DFT results

Crystal; System; Method; Remark; E_ads of the molecule (negative = bound) [eV]
amorphous SiO2 with 4.1 OH per nm²; "tricarbonyl(1,3-cyclohexadiene)ruthenium adsorbed on a full inhibitor layer of (dimethylamino)trimethylsilane (bound by SiMe3(NMe2) + H* → SiC3H9* + C2H7N; 2.8 per nm²), less one molecule per cell,, 1.45 nm² cell"; rev-vdW-DF2//r2SCAN+rVV10; "not checked against measurements; one patch of a glass that a learned potential made; the slab has a lower form"; -0.57